Calculated properties

Crystal; Space group; Case; Theory; Remark; max. atomic spin moment m_s [μB]; experimental value
Al2FeLa3O9; #123; -; LDA; doubtful; 2.212; -
Co2GeSi; Pmn21; -; LDA; -; 0.000; -
NaFeO2 (sodium ferrite); #12; -; PBEsol; -; 3.760; NaFeO2 (β, Pna21): ordered moment = 4.2 μB (for Fe, 290 K)
NiTiO3 (nickel titanium trioxide); #161; -; vdW-DF-C09; -; 1.331; NiTiO3 (R-3): ordered moment = 2.3 μB (for Ni, neutron diffraction)
HgFe3Cs4F12; #166; -; r2SCAN; -; 4.060; -
FeLi2KO3; #63; -; r2SCAN; -; 3.850; -
NiBe3RbF9; #188; -; PBE+U; -; 1.860; -
TiFeCsO4; #44; -; r2SCAN; -; 3.940; -
Sn2ZnCuO6; #146; -; HSE06; -; 0.692; -
CrMn3P4O16; Pm; -; PBE+U; -; 3.910; -
V2FeNaO7; #13; -; PBE+U; -; 4.290; -
MnSe; R-3m; -1% biaxial strain in the (11-20) plane; HSEsol; -; 4.367; -